Simulation summary

Formula; Symmetry; System; Functional; Remark; Result
wurtzite GaN; P63mc; O on N's site next to a vacancy of Ga, charge +1, spin 3/2, about Cs symmetry, nucleus: N with 3 Ga at 1.93 to 1.94 Å, with the most spin, mean of 3 alike; HSE; "a state with opposed spins is lower; the ground state is unsure"; "¹⁴N principal hyperfine coupling constant (smallest in magnitude) -1.82 MHz; ¹⁴N HFC principal value A_ii (second largest in magnitude) -1.88 MHz; A(¹⁴N) principal value (largest in magnitude) 37.4 MHz; core-polarization correction to the ¹⁴N Fermi-contact hyperfine coupling -13.3 MHz"
reaction cyclo[CH(Si)CHCHCHCH]* → (Cp)* + Si* on Si-terminated C49-TiSi2(021) (axes a < c < b); -; -; rev-vdW-DF2; -; "r(Si···C) of the scissile bond in the transition structure 2.37 Å; magnitude of the imaginary vibrational wavenumber at the saddle point, slab kept rigid 128 cm-1; q_Bader(ads) at the TS -0.48 e; change in forward activation energy on including zero-point energy -0.04 eV"
amorphous In-Ga-O with In:Ga = 1:1; -; Ga atom (bonded to 4 O at 1.83 to 1.86 Å), defect-free, quenched sample 1; r²SCAN; "such values missed their lab check; a learned potential made the glass; the sign means little, as η is near 1"; "⁷¹Ga quadrupole coupling C_Q (eQV_zz/h) 17.4 MHz; η (EFG) 0.99"
single K atom on freestanding 1T-HfSe₂ monolayer with two Se vacancies at nearest sites on opposite faces; -; where it lands, in a periodic sheet of 46 atoms; r2SCAN+rVV10; -; "energy of the highest occupied state referenced to the atom-side vacuum level -4.08 eV; absolute LUMO level on the vacuum scale, atom side -3.98 eV"
H_i in amorphous InGaZnO₄; -; charge -1, with H bonded to Ga at 1.70 Å, Zn at 1.79 Å, and 2.60 Å from the nearest O; r²SCAN; "a learned potential made the glass; this method's wavenumbers just missed their lab check"; "highest harmonic vibrational frequency of H 1500 cm-1; q_Bader(H) -0.47 e"
reaction RuO(Cp)* → RuO* + (Cp)* on Ru(0001); -; -; harmonic transition-state theory on rev-vdW-DF2; "this method missed its lab check on barriers; only an estimate, as no saddle converged"; "base-10 logarithm of the forward reaction rate constant in s⁻¹ at 200 °C 5.5; base-10 logarithm of the forward reaction rate constant in s⁻¹ at 300 °C 6.7; base-10 logarithm of the forward reaction rate constant in s⁻¹ at 400 °C 7.6; base-10 logarithm of the per-site reverse rate constant in s⁻¹ at 300 °C and unit coverages 4.1"
alpha-quartz SiO2; P3221; Hf on Si's site next to interstitial H, charge 0, spin 1/2, about C1 symmetry, nucleus: Hf with 4 O at 1.91 to 1.93 Å and 1 H at 2.34 Å, part of the defect, 2.34 Å from the atom with the most spin; DD-PBE0 on HSE06 geometries; "this charge is never the stable one; the isotropic part lacks core polarization"; "¹⁷⁷Hf Fermi contact hyperfine interaction -1.33 MHz; axial hyperfine constant b of hafnium-177 with A∥ = a + 2b 4.08 MHz"
amorphous In-Ga-O with In:Ga = 2:1; -; "O atom (bonded to 4 In; 3.42 Å from the defect) at an O vacancy (charge 0; the missing O was bonded to 2 In and 1 Ga; nearest metals In at 1.7 Å, In at 1.7 Å, Ga at 2.6 Å, Ga at 3.1 Å and Ga at 3.3 Å)"; r²SCAN; "such values missed their lab check; a learned potential made the glass; it may ionize in a larger cell"; "¹⁷O quadrupolar coupling constant C_Q -1.29 MHz; η (EFG) 0.83"
amorphous HfO₂ film surface with an areal OH density of 6.7/nm²; -; "reaction C3H7Cl2OSi* + H2O → C3H8Cl2OSi + OH* at a full inhibitor layer of trichloro(propyl)silane (bound by Si(nPr)Cl3 + H* → SiC3H7Cl2* + HCl; 2.5 per nm²), 1.19 nm² cell"; optB88-vdW//r2SCAN+rVV10; "r2SCAN+rVV10 missed its lab check on layers' densities and losses; one patch of a glass that a learned potential made"; "E_TS − E_IS, with the adsorbed state as initial state (IS) 0.97 eV; transition-state energy relative to the separated reactants 0.26 eV; reaction energy from the separated reactants to the adsorbed products 0.11 eV; overall reaction energy, separated reactants to separated products 1.08 eV; E_des of the gaseous product 0.97 eV"
heavily doped β-Ga₂O₃ (C2/m) in which Al occupies 2.5% of the Ga positions (N_Al = 9.5×10²⁰ cm⁻³); -; periodic array of neutral dopants, site beside 6 O, at the undoped r2SCAN lattice, site symmetry m, no spin-orbit coupling; LAK on r2SCAN geometries; "not checked against measurements; another form is close in energy, and other methods may prefer it"; "conduction electron group velocity as a fraction of the undoped band's at the filling level for one electron per dopant atom, corrected for folding by the dopant superlattice 0.99; conduction-band unfolding weight at the nominal Fermi energy for one electron per impurity 100 %; Al character of the CB (at E_F for 1 e⁻ per dopant) 0.4 %; contribution of the replaced host atom to the conduction band before doping, at the Fermi level for one electron per dopant 1.3 %"
a-Si₃N₄ surface bearing 4.3 NH₂ groups and 4.3 NH groups per nm²; -; "reaction [C2F3O2]* + Ru(tmm)(CO)3 → [C2F3O2]Ru(tmm)(CO)2* + CO (Ru(tmm)(CO)3 = tricarbonyl(trimethylenemethane)ruthenium) at a full inhibitor layer of CF3COOH (bound by CF3COOH + NH2* → C2O2F3* + NH3; 3.4 per nm²), less one molecule per cell,, 1.16 nm² cell"; HSE06-D3(BJ)//r2SCAN+rVV10; "not checked against measurements; an unconfirmed saddle; its edge-sharing tetrahedra may be unusually reactive; one patch of a glass that a learned potential made; the slab has a lower form"; "transition-state energy relative to the separated reactants 1.20 eV; E_TS − E_IS, with the adsorbed state as initial state (IS) 1.86 eV"
BPSG (Si₂₈B₆P₄O₇₅ model, Si:B:P = 14:3:2); -; reaction P-O + H2 → P-H + H-O of one molecule with one P-O bond, at one 1.56 Å bond picked for a low transition state, with the attacked P bonded to 4 O, and the leaving O to 1 P and 1 Si at an angle of 152° to the bond; r2SCAN+rVV10; the glass is a bond-switching model; zero-point shift in the energy of the molecular precursor state at the bond (free gas and empty glass as reference) 0.17 eV
MoOCl4 adsorbed on Si(100)-(2×1), with one OH and one H on each dimer, and every OH on the same side of the row; -; coverage 0.85 per nm², intact; r2SCAN+rVV10; "the gap nearly closes, so it's sensitive to the cell and method; at best metastable, as a reacted form is lower in r2SCAN+rVV10"; "shortest bond from adsorbate Mo to surface O 2.36 Å; minimum H-bond length, surface O-H···Cl (H···acceptor distance) 2.28 Å; largest change in Mo–Cl bond distance upon adsorption 0.111 Å; largest change in Mo–O bond distance upon adsorption 0.001 Å"
acid dissociation [Sn(OH)₄(H₂O)₂] ⇌ [Sn(OH)₅(H₂O)]⁻ + H⁺ in water; -; -; LC-ωPBE-D3(BJ)/SMD//B3LYP-D4 with no outer waters and a literature proton hydration energy; "the same calculation in ωB97M-V/SMD missed its lab check; the method's mean absolute error on like measurements is 4.1 log units"; −log K_a at 25 °C 7.3
gas-phase ion-pair formation e⁻ + Ir(acac)2 → Ir(acac)⁺ + acac⁻ + e⁻; -; acac: acetylacetonato; B2GP-PLYP-D3(BJ)//ωB97X-D3(BJ); not checked against measurements; thermochemical reaction threshold ΔE(0 K) 9.27 eV
one F atom replacing one O atom in amorphous In-Zn oxide (In:Zn atomic ratio 1:2); -; at an O site originally bonded to In at 2.11 Å, In at 2.13 Å, In at 2.26 Å, In at 2.32 Å, Fermi level at the conduction band minimum, against ½F2 and ½O2; HISS; "a learned potential made the glass; not checked against measurements; one site in one model; the ion has left its site, so it's more like an interstitial near a neutral vacancy; includes a lasting rearrangement of the glass"; energy of formation for charge state -1 -0.12 eV